r2SCAN on r2SCAN+rVV10 geometries predicts that the reaction Si-C + NH3 → Si-NH2 + H-C of one molecule with one Si-C bond in amorphous Si36N22C28H54 (SiCN:H, [H] = 39 at.%) (attack on Si bonded to 1 N and 3 C, cleaving one 1.96 Å bond to C that carries 1 H and 3 Si, at 102°, 111° and 121° to that bond, site chosen for low TS energy) (remark: not checked against measurements; the glass is a bond-switching model) has a relative energy ΔE of the reactant complex (free gas + empty glass = 0) of -0.14 eV.

rev-vdW-DF2 on r2SCAN+rVV10 geometries predicts that the reaction Si-C + H2 → Si-H + H-C of one molecule with one Si-C bond in amorphous SiOCN with 11 at.% H (Si40O40N18C10H14 model) (at one 1.98 Å bond picked for a low transition state, with the attacked Si bonded to 2 O, 1 N and 1 C, and the leaving C to 2 H and 2 Si at angles of 97°, 109° and 140° to the bond) (remark: not checked against measurements; the glass is a bond-switching model) has a relative energy ΔE of the reactant complex (free gas + empty glass = 0) of -0.12 eV.

PBE0-D3(BJ) on r2SCAN+rVV10 geometries gives the reaction Si-O + HF → Si-F + H-O of one molecule with one Si-O bond in carbon-bridged OSG (SiCOH) with bridging CH2:O = 1:3 (model Si32C16O48H32) (attack at the Si of one SiO4 unit, 1.62 Å bond taken as typical, leaving O shared by 2 Si with a bridging angle of 144°) (remark: not checked against measurements; the glass is a bond-switching model) a relative energy ΔE of the reactant complex (free gas + empty glass = 0) of -0.45 eV.

r2SCAN+rVV10 gives the reaction Si-H + H2 → Si-H + H2 of one molecule with one Si-H bond in hydrogenated amorphous SiC with 42 atomic percent hydrogen (simulated as Si40C44H60) (one typical 1.48 Å bond, first coordination shell of the target Si: 1 × H at 1.48 Å and 3 × C at 1.85, 1.87, 1.89 Å, leaving H 1-fold coordinated by Si) (remark: not checked against measurements; the glass is a bond-switching model) a relative energy ΔE of the reactant complex (free gas + empty glass = 0) of -0.11 eV.

rev-vdW-DF2 on r2SCAN+rVV10 geometries predicts that the reaction Si-O + NH3 → Si-NH2 + H-O of one molecule with one Si-O bond in organosilicate glass (SiCOH) with one methyl group to three Si (modelled as Si30C10O55H30) (at one 1.61 Å bond picked as typical, with the attacked Si bonded to 4 O, and the leaving O to 2 Si at an angle of 132° to the bond) (remark: not checked against measurements; the glass is a bond-switching model) has a relative energy ΔE of the reactant complex (free gas + empty glass = 0) of -0.30 eV.

r2SCAN on r2SCAN+rVV10 geometries predicts that the reaction B-O + HF → B-F + H-O of one molecule with one B-O bond in borophosphosilicate glass (BPSG) with 3 B and 2 P atoms per 14 Si atoms (Si28B6P4O75 cell) (single representative site, bond length 1.36 Å, bond angle 124° at the leaving O, nearest neighbors 3 O for the attacked B and 1 B and 1 Si for the leaving O) (remark: not checked against measurements; the glass is a bond-switching model) has a relative energy ΔE of the reactant complex (free gas + empty glass = 0) of -0.32 eV.

rev-vdW-DF2 on r2SCAN+rVV10 geometries predicts that the reaction Si-O + H2O → Si-OH + H-O of one molecule with one Si-O bond in amorphous-phase Zn2SiO4 (for a representative 1.62 Å bond between the Si under attack (bound to 4 O) and the leaving-group O (bound to 1 Si and 2 Zn, at 120° and 141° to the bond)) (remark: not checked against measurements; a learned potential made the glass; other bonds change too; the search is unsure in glasses with a metal) has a relative energy ΔE of the reactant complex (free gas + empty glass = 0) of 0.45 eV.

r2SCAN on r2SCAN+rVV10 geometries gives the reaction Si-O + NH3 → Si-NH2 + H-O of one molecule with one Si-O bond in porous organosilicate glass (SiCOH) with two methyl groups to three Si (modelled as Si27C18O45H54) (at one 1.64 Å bond picked for a low transition state, with the attacked Si bonded to 3 O and 1 C, and the leaving O to 2 Si at an angle of 131° to the bond) (remark: not checked against measurements; the glass is a bond-switching model) a relative energy ΔE of the reactant complex (free gas + empty glass = 0) of -0.19 eV.

r2SCAN+rVV10 gives the reaction Nb-O + H2O → Nb-OH + H-O of one molecule with one Nb-O bond in amorphous-phase Nb2O5 (single site chosen for a low-energy TS and product: bond length 1.86 Å, Nb under attack bound to 5 O, departing O bound to 2 Nb with a bond angle of 110°) (remark: not checked against measurements; a learned potential made the glass; other bonds change too; the search is unsure in glasses with a metal; counted from a lower form of the glass) a relative energy ΔE of the reactant complex (free gas + empty glass = 0) of -1.14 eV.

PBE0-D3(BJ) on r2SCAN+rVV10 geometries predicts that the reaction Ta-O + H2 → Ta-H + H-O of one molecule with one Ta-O bond in amorphous-phase Ta2O5 (attack at the Ta of one TaO6 unit, 1.95 Å bond taken as typical, leaving O shared by 2 Ta with a bridging angle of 145°) (remark: not checked against measurements; a learned potential made the glass; the search is unsure in glasses with a metal) has a relative energy ΔE of the reactant complex (free gas + empty glass = 0) of 0.69 eV.

r2SCAN+rVV10 predicts that the reaction Si-O + H2O → Si-OH + H-O of one molecule with one Si-O bond in Si32P4O74 supercell representing PSG with Si/P = 8 (attack at the Si of one SiO4 unit, 1.6 Å bond taken as typical, leaving O shared by 2 Si with a bridging angle of 161°) (remark: not checked against measurements; the glass is a bond-switching model) has a relative energy ΔE of the reactant complex (free gas + empty glass = 0) of -0.42 eV.

r2SCAN on r2SCAN+rVV10 geometries predicts that the reaction Al-O + HF → Al-F + H-O of one molecule with one Al-O bond in amorphous-phase Al2O3 (one bond chosen for a low-lying TS, d(Al–O) = 1.88 Å, ∠Al–O–Al = 94° and 131° from this bond, 5 O on the attacked Al, 3 Al on the leaving O) (remark: not checked against measurements; a learned potential made the glass; other bonds change too; the search is unsure in glasses with a metal) has a relative energy ΔE of the reactant complex (free gas + empty glass = 0) of -0.42 eV.